Computed values

r²SCAN shifted to the HSE06 gap gives Na4Cd3PuO8 (R-3m, no. 166) a long-wavelength index of refraction of 2.03, an optical permittivity ε_opt of 4.13, an optical constant n at 589 nm of 2.16, a double refraction at long wavelengths of 0.130, a 589 nm birefringence of 0.196 and a photon energy at which the direct absorption coefficient reaches 1 μm⁻¹ of 2.66 eV.

r²SCAN predicts that ZrNiAuAl (P6_3mc, no. 186) has a closest Ni–Al contact distance of 2.51 angstrom, a closest Au–Al contact distance of 2.62 angstrom and a closest Zr–Au contact distance of 2.80 angstrom.

r²SCAN predicts that ω-Fe has a formation energy of 0.1 eV/atom.

r²SCAN predicts that ScMn6GaSn5 (P-6m2, no. 187) has an electronic density of states N(EF) with SO coupling of 0.61 per eV per atom.

r²SCAN gives DyCu3S3 (R-3, no. 148) a S quadrupolar coupling constant CQ (absolute value) of 1.44 MHz and a highest NQR transition frequency for S of 0.740 MHz.

r²SCAN gives Ti2TaSb (P4/mmm, no. 123) a d ln M/d ln V of 7.23 and a bulk modulus of 143 GPa.

r²SCAN+U+rVV10 gives CsCoRhCl6 (C2, no. 5) a calculated smallest direct gap of 2.27 eV.

r²SCAN gives NiCuSb2 (P-3m1, no. 164) an average Bader volume of Ni of 13.0 Å3, an average Bader volume of Cu of 13.5 Å3 and an average Bader volume of Sb of 23.3 Å3.

r²SCAN predicts that MgTiCo2 (Fm-3m, no. 225) has a largest spin magnetic moment in an atom-centered sphere of 1.15 μB.

r²SCAN+rVV10 predicts that Tl2TeAt4 (I4/mmm, no. 139) has an electron DOS mass mde of 1.2 mₑ, a NC (300 K) of 3.3e+19 per cm³, a ΔE to next CB of 1.34 eV, a mh* of 1.6 mₑ, a hole DOS mass mdh of 1.5 mₑ and an effective DOS Nv (T = 300 K) of 4.5e+19 per cm³.

r²SCAN predicts that MgNi2In2 (Pmmn, no. 59) has a closest Ni–In contact distance of 2.59 angstrom and a closest Mg–Ni contact distance of 2.61 angstrom.

r²SCAN+rVV10 gives NbV2Se2S4 (P3m1, no. 156) a per-atom electron population of the occupied Nb(4d) states of 4.1, a per-atom electron population of the occupied V(3d) states of 3.7, an occupied V 3d band centre relative to EF of -2.75 eV, a per-atom electron population of the occupied Se(4p) states of 4.2, an occupied Se 4p band centre relative to EF of -2.88 eV and a per-atom electron population of the occupied S(3p) states of 4.4.